Relaxed structures from a DFT study of interstitial Na at the threading edge (a-type) dislocation in GaN (P63mc)

They can include metastable forms and reference structures, such as a clean host or a free molecule. Learned potentials proposed many of the starting structures, and made any amorphous part.

The defect in the dipole's cell (Ga340N340Na, net moment 1 μB), relaxed in r2SCAN:
681
Lattice="27.1075 0 -0.0001 1.6682 27.6389 -0.0003 0 0 10.3674" pbc="T T T"
Ga 19.432 0.189 0.001
Ga 22.791 0.181 0.003
Ga 16.02 0.376 0.002
Ga 26.21 0.361 0.005
Ga 2.515 0.553 0.004
Ga 5.908 0.711 0.002
Ga 9.262 0.716 0
Ga 24.443 2.94 0
Ga 0.713 3.095 0.001
Ga 4.133 3.296 0.001
Ga 7.593 3.478 0.001
Ga 24.292 8.406 0
Ga 27.404 8.515 0.002
Ga 3.334 8.723 0
Ga 22.71 11.159 0
Ga 25.772 11.239 0.003
Ga 1.673 11.44 0
Ga 24.233 13.952 0.005
Ga 27.229 14.161 0.002
Ga 3.089 14.437 0.001
Ga 22.726 16.623 0.009
Ga 25.689 16.862 0.003
Ga 1.548 17.15 0.007
Ga 4.578 17.333 0.004
Ga 7.65 17.408 0
Ga 27.027 19.86 0.018
Ga 2.973 20.049 0.009
Ga 6.08 20.153 0.004
Ga 9.204 20.174 0
Ga 20.152 22.679 0.013
Ga 4.391 22.85 0.002
Ga 7.617 22.919 0
Ga 22.775 25.03 0.015
Ga 19.233 25.301 0.01
Ga 26.285 25.26 0.015
Ga 2.587 25.46 0.006
Ga 5.937 25.602 0.003
Ga 9.243 25.65 0
Ga 21.259 19.149 0.078
Na 22.273 21.591 1.362
N 20.337 22.545 1.84
N 21.161 8.39 1.947
N 24.293 8.412 1.949
N 18.038 8.456 1.945
N 27.405 8.526 1.948
N 14.948 8.602 1.943
N 3.338 8.742 1.94
N 11.934 8.819 1.932
N 6.165 9.151 1.892
N 9.12 9.203 1.884
N 19.65 11.212 1.937
N 22.709 11.176 1.94
N 25.762 11.258 1.943
N 16.62 11.355 1.937
N 1.661 11.46 1.941
N 13.628 11.56 1.933
N 4.592 11.777 1.926
N 10.694 11.836 1.919
N 7.637 11.928 1.917
N 21.193 13.962 1.927
N 24.219 13.984 1.936
N 18.188 14.105 1.929
N 27.212 14.179 1.94
N 15.208 14.317 1.931
N 3.066 14.461 1.939
N 12.231 14.535 1.93
N 6.103 14.629 1.933
N 9.184 14.652 1.93
N 22.717 16.703 1.928
N 19.731 16.834 1.916
N 25.684 16.867 1.934
N 16.772 17.074 1.923
N 1.531 17.172 1.947
N 4.567 17.348 1.943
N 13.776 17.267 1.932
N 7.646 17.418 1.94
N 10.729 17.39 1.936
N 21.3 19.532 1.856
N 24.14 19.538 1.919
N 18.398 19.817 1.911
N 15.385 19.997 1.929
N 12.314 20.123 1.939
N 6.08 20.158 1.948
N 9.203 20.179 1.944
N 25.073 22.49 1.949
N 17.239 22.644 1.934
N 28.31 22.715 1.949
N 14.036 22.809 1.944
N 22.787 0.142 1.973
N 19.437 0.151 1.97
N 16.025 0.341 1.964
N 26.209 0.324 1.969
N 2.514 0.52 1.967
N 12.639 0.529 1.963
N 5.906 0.691 1.97
N 9.259 0.697 1.969
N 17.813 2.931 1.962
N 21.124 2.873 1.963
N 24.439 2.912 1.965
N 0.712 3.063 1.965
N 14.445 3.095 1.962
N 4.131 3.263 1.969
N 11.043 3.295 1.966
N 7.591 3.469 1.981
N 19.516 5.634 1.956
N 22.764 5.619 1.957
N 16.253 5.727 1.957
N 26.035 5.685 1.96
N 2.257 5.842 1.964
N 12.936 5.9 1.96
N 5.677 6.114 1.975
N 9.522 6.175 1.971
N 27.038 19.879 1.96
N 2.978 20.06 1.951
N 4.404 22.843 1.955
N 7.618 22.912 1.954
N 10.829 22.9 1.95
N 22.778 24.95 1.986
N 19.243 25.248 1.969
N 26.294 25.223 1.979
N 2.593 25.434 1.966
N 15.869 25.413 1.954
N 5.936 25.582 1.963
N 9.241 25.634 1.961
N 12.539 25.573 1.958
Ga 19.459 2.011 2.592
Ga 22.782 2.005 2.594
Ga 16.09 2.174 2.593
Ga 26.161 2.161 2.596
Ga 2.462 2.354 2.598
Ga 12.703 2.366 2.594
Ga 5.892 2.544 2.6
Ga 9.29 2.554 2.598
Ga 21.135 4.72 2.592
Ga 17.863 4.777 2.59
Ga 24.411 4.758 2.593
Ga 0.628 4.896 2.595
Ga 14.551 4.929 2.59
Ga 4.021 5.093 2.6
Ga 11.167 5.13 2.595
Ga 7.581 5.329 2.635
Ga 19.578 7.476 2.591
Ga 22.733 7.46 2.593
Ga 25.888 7.523 2.595
Ga 16.441 7.567 2.59
Ga 1.905 7.663 2.597
Ga 13.347 7.72 2.591
Ga 4.936 7.875 2.597
Ga 10.347 7.927 2.59
Ga 21.169 10.226 2.591
Ga 24.258 10.246 2.594
Ga 18.092 10.295 2.589
Ga 15.056 10.445 2.588
Ga 27.327 10.362 2.596
Ga 3.233 10.578 2.592
Ga 12.064 10.655 2.584
Ga 6.151 10.944 2.59
Ga 9.148 10.984 2.585
Ga 19.652 13.041 2.586
Ga 22.709 12.999 2.591
Ga 25.766 13.084 2.596
Ga 16.637 13.195 2.584
Ga 1.667 13.293 2.594
Ga 13.652 13.402 2.583
Ga 4.629 13.587 2.593
Ga 10.681 13.643 2.587
Ga 7.65 13.723 2.59
Ga 21.184 15.777 2.581
Ga 24.235 15.793 2.601
Ga 18.187 15.94 2.58
Ga 27.244 15.999 2.598
Ga 15.217 16.16 2.579
Ga 3.099 16.285 2.597
Ga 6.125 16.444 2.594
Ga 12.223 16.36 2.586
Ga 9.184 16.467 2.59
Ga 22.677 18.508 2.605
Ga 19.789 18.682 2.576
Ga 25.693 18.652 2.603
Ga 16.839 18.917 2.571
Ga 1.516 19.001 2.605
Ga 13.818 19.101 2.583
Ga 4.558 19.173 2.597
Ga 7.649 19.243 2.592
Ga 10.747 19.217 2.588
Ga 18.809 21.621 2.56
Ga 26.842 21.709 2.604
Ga 15.597 21.822 2.578
Ga 2.849 21.885 2.598
Ga 6.032 21.987 2.592
Ga 9.223 22.01 2.589
Ga 12.41 21.953 2.583
Ga 20.878 24.211 2.602
Ga 24.635 24.284 2.619
Ga 17.499 24.461 2.576
Ga 28.065 24.528 2.6
Ga 14.165 24.638 2.583
Ga 4.304 24.672 2.594
Ga 7.602 24.746 2.591
Ga 10.877 24.735 2.588
Ga 22.769 26.862 2.594
Ga 19.348 27.06 2.601
Ga 26.21 27.062 2.598
Ga 15.956 27.243 2.59
Ga 2.522 27.263 2.597
Ga 5.912 27.421 2.595
Ga 12.585 27.414 2.59
Ga 9.253 27.478 2.593
Ga 7.658 8.441 2.716
Ga 24.213 21.122 2.89
N 21.136 4.731 4.55
N 17.866 4.789 4.549
N 14.561 4.943 4.549
N 19.582 7.474 4.539
N 22.733 7.461 4.54
N 25.882 7.524 4.54
N 16.451 7.56 4.535
N 1.889 7.657 4.535
N 13.37 7.704 4.529
N 4.907 7.852 4.525
N 10.387 7.898 4.518
N 7.665 8.15 4.511
N 21.169 10.216 4.533
N 24.263 10.237 4.535
N 18.089 10.28 4.53
N 27.334 10.35 4.536
N 15.052 10.424 4.529
N 3.244 10.56 4.531
N 12.058 10.634 4.523
N 6.169 10.899 4.507
N 9.136 10.944 4.501
N 19.646 13.022 4.523
N 22.715 12.987 4.528
N 25.778 13.073 4.533
N 16.625 13.172 4.524
N 1.684 13.276 4.534
N 13.637 13.378 4.525
N 4.646 13.563 4.524
N 10.667 13.619 4.518
N 7.652 13.702 4.517
N 21.182 15.751 4.509
N 24.243 15.791 4.528
N 18.18 15.917 4.515
N 27.252 15.992 4.536
N 15.204 16.134 4.522
N 3.111 16.267 4.535
N 12.21 16.34 4.525
N 6.13 16.429 4.53
N 9.179 16.452 4.527
N 22.675 18.494 4.512
N 19.783 18.639 4.496
N 25.661 18.683 4.534
N 16.83 18.888 4.512
N 1.504 18.99 4.545
N 13.813 19.084 4.527
N 4.554 19.164 4.54
N 7.646 19.236 4.537
N 10.743 19.207 4.533
N 18.783 21.607 4.51
N 15.604 21.819 4.536
N 6.023 21.99 4.548
N 9.22 22.012 4.544
N 12.412 21.953 4.54
N 17.514 24.483 4.543
N 10.877 24.748 4.549
N 14.17 24.655 4.547
N 19.457 2.028 4.557
N 22.786 2.027 4.559
N 16.097 2.188 4.555
N 26.163 2.193 4.557
N 2.462 2.386 4.56
N 12.705 2.393 4.557
N 5.893 2.567 4.569
N 9.289 2.574 4.567
N 24.411 4.775 4.551
N 0.624 4.92 4.552
N 4.017 5.121 4.561
N 11.173 5.153 4.558
N 7.586 5.338 4.593
N 23.704 21.289 4.61
N 26.738 21.703 4.564
N 2.821 21.886 4.554
N 20.964 24.182 4.559
N 24.626 24.31 4.584
N 28.052 24.538 4.565
N 4.298 24.688 4.557
N 7.6 24.76 4.553
N 22.775 26.885 4.567
N 19.366 27.053 4.564
N 26.212 27.095 4.563
N 2.52 27.292 4.56
N 15.96 27.269 4.553
N 5.912 27.446 4.56
N 12.584 27.436 4.556
N 9.252 27.498 4.558
Ga 19.431 0.172 5.184
Ga 22.788 0.174 5.186
Ga 16.036 0.347 5.184
Ga 26.211 0.362 5.19
Ga 2.516 0.553 5.189
Ga 12.643 0.553 5.183
Ga 5.909 0.711 5.186
Ga 9.263 0.715 5.184
Ga 21.122 2.891 5.182
Ga 24.441 2.939 5.183
Ga 17.811 2.951 5.181
Ga 0.713 3.096 5.185
Ga 14.451 3.115 5.18
Ga 4.133 3.297 5.185
Ga 11.046 3.325 5.181
Ga 7.593 3.478 5.184
Ga 19.517 5.642 5.179
Ga 22.762 5.629 5.181
Ga 16.258 5.735 5.176
Ga 26.032 5.699 5.18
Ga 2.251 5.857 5.177
Ga 12.946 5.907 5.17
Ga 5.68 6.139 5.172
Ga 9.52 6.206 5.167
Ga 18.039 8.448 5.179
Ga 21.16 8.386 5.181
Ga 24.291 8.408 5.183
Ga 27.402 8.517 5.185
Ga 14.955 8.587 5.178
Ga 3.333 8.724 5.184
Ga 11.947 8.796 5.177
Ga 6.203 9.095 5.163
Ga 9.097 9.148 5.157
Ga 19.644 11.2 5.179
Ga 22.71 11.166 5.183
Ga 25.768 11.246 5.186
Ga 16.613 11.338 5.177
Ga 1.672 11.441 5.185
Ga 13.622 11.538 5.175
Ga 4.616 11.748 5.179
Ga 10.68 11.808 5.173
Ga 7.642 11.903 5.174
Ga 21.186 13.949 5.178
Ga 24.222 13.977 5.186
Ga 18.179 14.091 5.173
Ga 27.227 14.162 5.188
Ga 15.195 14.295 5.173
Ga 3.088 14.438 5.185
Ga 12.218 14.513 5.176
Ga 6.115 14.612 5.182
Ga 9.181 14.635 5.179
Ga 22.691 16.702 5.175
Ga 19.736 16.829 5.166
Ga 25.685 16.866 5.195
Ga 16.766 17.053 5.169
Ga 1.545 17.15 5.192
Ga 13.77 17.248 5.175
Ga 4.577 17.333 5.188
Ga 7.65 17.407 5.184
Ga 10.727 17.376 5.18
Ga 24.084 19.532 5.236
Ga 18.411 19.79 5.153
Ga 27.021 19.862 5.197
Ga 2.973 20.049 5.194
Ga 15.398 19.981 5.172
Ga 12.319 20.114 5.179
Ga 6.08 20.153 5.188
Ga 9.205 20.174 5.183
Ga 20.528 22.321 5.246
Ga 24.999 22.503 5.248
Ga 17.279 22.648 5.172
Ga 28.271 22.71 5.197
Ga 14.052 22.812 5.176
Ga 4.395 22.851 5.19
Ga 7.619 22.919 5.185
Ga 10.836 22.905 5.181
Ga 22.765 24.996 5.192
Ga 19.281 25.192 5.188
Ga 26.289 25.264 5.197
Ga 15.885 25.427 5.178
Ga 2.59 25.461 5.192
Ga 5.938 25.602 5.187
Ga 9.244 25.649 5.184
Ga 12.546 25.588 5.18
Ga 21.28 19.6 5.26
N 16.027 0.337 7.146
N 12.64 0.527 7.147
N 17.812 2.932 7.146
N 21.124 2.874 7.146
N 24.44 2.913 7.148
N 0.712 3.061 7.149
N 14.446 3.094 7.144
N 19.516 5.633 7.14
N 22.764 5.619 7.141
N 16.253 5.726 7.14
N 26.036 5.685 7.144
N 2.257 5.842 7.148
N 12.936 5.899 7.143
N 21.161 8.389 7.131
N 24.293 8.411 7.132
N 18.037 8.455 7.129
N 27.406 8.526 7.132
N 14.948 8.601 7.126
N 3.338 8.742 7.124
N 11.934 8.818 7.115
N 6.165 9.151 7.076
N 9.119 9.203 7.068
N 19.649 11.208 7.12
N 22.71 11.173 7.123
N 25.763 11.256 7.126
N 16.619 11.353 7.119
N 1.66 11.462 7.125
N 13.628 11.56 7.117
N 4.592 11.777 7.109
N 10.694 11.836 7.102
N 7.637 11.928 7.101
N 21.191 13.952 7.111
N 24.223 13.977 7.118
N 18.186 14.101 7.111
N 27.211 14.184 7.125
N 15.207 14.318 7.115
N 3.066 14.462 7.122
N 12.23 14.536 7.113
N 6.103 14.63 7.117
N 9.184 14.652 7.114
N 22.715 16.667 7.094
N 19.732 16.82 7.095
N 25.679 16.886 7.127
N 16.77 17.076 7.11
N 1.531 17.174 7.131
N 4.566 17.349 7.127
N 13.775 17.268 7.115
N 7.645 17.419 7.123
N 10.729 17.39 7.12
N 24.122 19.536 7.138
N 21.321 19.558 7.133
N 18.399 19.815 7.087
N 27.028 19.878 7.136
N 15.387 19.996 7.113
N 2.972 20.059 7.134
N 12.315 20.123 7.123
N 6.077 20.158 7.131
N 9.202 20.179 7.128
N 20.46 22.481 7.113
N 17.262 22.641 7.122
N 28.257 22.695 7.149
N 4.388 22.839 7.142
N 14.042 22.807 7.129
N 7.614 22.91 7.138
N 10.83 22.9 7.134
N 19.255 25.228 7.146
N 15.876 25.408 7.14
N 5.933 25.579 7.147
N 9.24 25.633 7.145
N 12.541 25.572 7.142
N 22.787 0.147 7.156
N 19.437 0.155 7.153
N 26.207 0.321 7.153
N 2.511 0.517 7.151
N 5.905 0.689 7.154
N 9.26 0.696 7.152
N 4.131 3.261 7.152
N 11.043 3.294 7.15
N 7.591 3.468 7.165
N 5.676 6.114 7.158
N 9.523 6.174 7.155
N 24.984 22.475 7.19
N 22.778 24.977 7.17
N 26.283 25.217 7.162
N 2.584 25.426 7.151
Ga 22.668 18.459 7.74
Ga 19.799 18.671 7.708
Ga 18.861 21.619 7.695
Ga 15.611 21.822 7.746
Ga 20.914 24.192 7.734
Ga 19.458 2.013 7.774
Ga 22.783 2.007 7.776
Ga 16.091 2.171 7.773
Ga 26.161 2.16 7.779
Ga 2.461 2.352 7.782
Ga 12.704 2.365 7.777
Ga 5.892 2.543 7.784
Ga 9.29 2.553 7.781
Ga 21.135 4.72 7.775
Ga 17.863 4.777 7.773
Ga 24.412 4.758 7.776
Ga 0.628 4.895 7.778
Ga 14.551 4.928 7.773
Ga 4.021 5.092 7.784
Ga 11.167 5.13 7.778
Ga 7.581 5.328 7.819
Ga 19.578 7.476 7.775
Ga 22.733 7.46 7.776
Ga 25.888 7.523 7.778
Ga 16.441 7.566 7.774
Ga 1.905 7.663 7.78
Ga 13.346 7.719 7.774
Ga 4.936 7.875 7.78
Ga 10.347 7.927 7.774
Ga 21.169 10.224 7.774
Ga 24.259 10.245 7.777
Ga 18.091 10.294 7.772
Ga 15.055 10.444 7.771
Ga 27.328 10.361 7.779
Ga 3.233 10.578 7.776
Ga 12.063 10.655 7.768
Ga 6.151 10.944 7.773
Ga 9.147 10.984 7.769
Ga 19.649 13.036 7.767
Ga 22.711 12.996 7.772
Ga 25.769 13.081 7.777
Ga 16.635 13.193 7.765
Ga 1.666 13.296 7.777
Ga 13.652 13.402 7.766
Ga 4.628 13.588 7.777
Ga 10.68 13.643 7.771
Ga 7.65 13.724 7.773
Ga 21.182 15.766 7.758
Ga 24.241 15.786 7.772
Ga 18.185 15.935 7.751
Ga 27.239 16.009 7.78
Ga 15.216 16.161 7.762
Ga 3.097 16.286 7.78
Ga 6.124 16.445 7.777
Ga 12.222 16.36 7.769
Ga 9.183 16.467 7.774
Ga 25.674 18.689 7.798
Ga 16.846 18.922 7.754
Ga 1.504 19.006 7.784
Ga 13.82 19.101 7.764
Ga 4.553 19.174 7.78
Ga 7.647 19.244 7.776
Ga 10.747 19.217 7.771
Ga 26.737 21.686 7.791
Ga 2.819 21.882 7.778
Ga 6.023 21.987 7.775
Ga 9.221 22.01 7.772
Ga 12.413 21.953 7.765
Ga 24.607 24.292 7.801
Ga 17.514 24.457 7.75
Ga 28.05 24.516 7.782
Ga 14.168 24.637 7.764
Ga 4.298 24.669 7.778
Ga 7.6 24.745 7.775
Ga 10.877 24.734 7.771
Ga 22.768 26.871 7.772
Ga 19.351 27.049 7.761
Ga 26.206 27.058 7.78
Ga 15.959 27.24 7.77
Ga 2.518 27.257 7.78
Ga 5.91 27.419 7.778
Ga 12.585 27.413 7.773
Ga 9.252 27.477 7.776
Ga 7.658 8.441 7.9
Ga 23.734 21.208 7.906
N 19.71 18.573 9.644
N 19.458 2.038 9.74
N 22.788 2.031 9.742
N 16.091 2.205 9.736
N 26.163 2.192 9.74
N 2.462 2.386 9.744
N 12.703 2.396 9.74
N 21.137 4.734 9.733
N 17.866 4.793 9.732
N 24.412 4.776 9.735
N 0.624 4.919 9.736
N 14.558 4.949 9.732
N 4.018 5.12 9.745
N 11.172 5.154 9.742
N 19.581 7.474 9.722
N 22.733 7.46 9.724
N 25.883 7.523 9.723
N 16.45 7.56 9.719
N 1.89 7.656 9.719
N 13.368 7.705 9.712
N 4.907 7.852 9.708
N 10.386 7.898 9.701
N 7.665 8.15 9.695
N 21.169 10.213 9.716
N 24.265 10.234 9.719
N 18.087 10.277 9.714
N 27.337 10.345 9.719
N 15.049 10.421 9.712
N 3.245 10.559 9.714
N 12.056 10.634 9.707
N 6.169 10.899 9.691
N 9.135 10.944 9.684
N 19.641 13.014 9.706
N 22.717 12.98 9.711
N 25.788 13.061 9.715
N 16.616 13.163 9.706
N 1.687 13.276 9.717
N 13.634 13.377 9.708
N 4.647 13.563 9.708
N 10.665 13.619 9.702
N 7.652 13.702 9.701
N 21.182 15.737 9.697
N 24.269 15.757 9.705
N 18.151 15.889 9.691
N 27.257 15.992 9.717
N 15.198 16.135 9.705
N 3.113 16.267 9.718
N 12.207 16.339 9.708
N 6.131 16.429 9.714
N 9.178 16.452 9.71
N 22.747 18.397 9.663
N 25.668 18.686 9.726
N 16.83 18.895 9.699
N 1.505 18.99 9.728
N 13.809 19.083 9.71
N 4.554 19.164 9.724
N 7.645 19.236 9.72
N 10.741 19.206 9.716
N 18.765 21.598 9.668
N 26.721 21.69 9.747
N 15.589 21.816 9.71
N 2.815 21.885 9.734
N 6.02 21.99 9.731
N 9.218 22.012 9.727
N 12.408 21.953 9.722
N 20.927 24.296 9.713
N 17.511 24.487 9.731
N 28.046 24.538 9.747
N 4.295 24.688 9.74
N 10.875 24.748 9.733
N 14.167 24.655 9.73
N 7.598 24.76 9.736
N 19.351 27.106 9.733
N 26.21 27.092 9.746
N 2.519 27.29 9.743
N 15.957 27.274 9.736
N 5.911 27.445 9.743
N 12.583 27.437 9.739
N 9.251 27.498 9.742
N 5.893 2.566 9.752
N 9.288 2.574 9.751
N 7.585 5.338 9.776
N 23.585 21.301 9.763
N 24.614 24.31 9.77
N 22.775 26.901 9.752
Ga 6.203 9.095 10.347
Ga 9.097 9.148 10.34
Ga 24.988 22.47 10.349
Ga 12.639 0.557 10.366
Ga 21.124 2.895 10.366
Ga 17.809 2.957 10.364
Ga 14.446 3.123 10.364
Ga 11.044 3.326 10.364
Ga 19.517 5.643 10.363
Ga 22.763 5.629 10.365
Ga 16.257 5.736 10.359
Ga 26.032 5.699 10.364
Ga 2.252 5.857 10.361
Ga 12.944 5.91 10.354
Ga 5.68 6.138 10.356
Ga 9.518 6.207 10.35
Ga 18.038 8.447 10.363
Ga 21.16 8.384 10.365
Ga 14.954 8.586 10.362
Ga 11.946 8.797 10.361
Ga 19.643 11.193 10.364
Ga 16.609 11.332 10.361
Ga 13.621 11.538 10.359
Ga 4.616 11.748 10.362
Ga 10.679 11.808 10.357
Ga 7.642 11.904 10.358
Ga 21.185 13.93 10.363
Ga 18.168 14.07 10.359
Ga 15.192 14.294 10.356
Ga 12.216 14.513 10.36
Ga 6.116 14.612 10.365
Ga 9.181 14.635 10.362
Ga 19.696 16.754 10.357
Ga 16.757 17.052 10.351
Ga 13.765 17.247 10.36
Ga 10.725 17.376 10.364
Ga 24.089 19.55 10.355
Ga 18.41 19.783 10.355
Ga 15.39 19.978 10.357
Ga 12.316 20.114 10.363
Ga 17.222 22.649 10.354
Ga 28.262 22.708 10.362
Ga 14.041 22.813 10.36
Ga 10.832 22.905 10.364
Ga 15.873 25.436 10.362
Ga 12.543 25.59 10.364
